Calculated properties

We ran r2SCAN+U on La2MnGaO6 in P21/c and found that its volumetric mass density is 6.87 g/cm^3.
We ran r²SCAN on LiAlSiO4 in I-4 and found that its calculated band gap E<sub>g</sub> is 5.99 eV.
We ran r²SCAN on RbBaBiHfO6 in F-43m and found that its net magnetic moment μ is 0.00 μB/atom.
When GdLuO2Te in Cmce is calculated with r²SCAN, the maximum local magnetic moment is 6.85 μB, the magnetization is 0.00 T and the energy of the lowest non-ferromagnetic order relative to the ferromagnetic state is -3 meV per magnetic atom.